SrCd2F6 [C2/m] / LDA / electron effective mass: 0.54 m_e
Br [Pbcm] / SCAN+rVV10 (remark: doubtful) / electron effective mass: 1.35 m_e
BaCa3Zn2N2As2 [Pm] / r2SCAN / electron effective mass: 0.92 m_e
Cu4Hf2Te5S [Cm] / LDA (remark: doubtful: the gap is so narrow that the bands may be inverted) / electron effective mass: 0.61 m_e
scheelite-type LuVO4 [I41/a], -0.8% biaxial strain in the (001) plane / r2SCAN / electron effective mass: 2.25 m_e
KAl2TaO6 [R-3] / HSE06 / electron effective mass: 1.25 m_e
BaLa2PbO6 [R-3] / PBEsol / electron effective mass: 0.61 m_e
NiPtO4 [P-3m1], -1% uniaxial deformation along [0001] / optB88-vdW (remark: doubtful: the gap is so narrow that the bands may be inverted) / electron effective mass: 1.23 m_e
C28H12F4N4O2S2 [P-1], at a pressure of 4 GPa / rVV10 (remark: doubtful: the cell isn't fully relaxed) / electron effective mass: 1.29 m_e
KCaHgSb [P-43m] / r2SCAN (remark: doubtful) / electron effective mass: 2.78 m_e
C10H10Br2N2 [P-1], at 1 GPa / LDA / electron effective mass: 2.07 m_e
Bi2Sb4O8BrCl [I4/mmm], lattice fixed to that of In2Sb4O8BrCl / HSE06 / electron effective mass: 0.30 m_e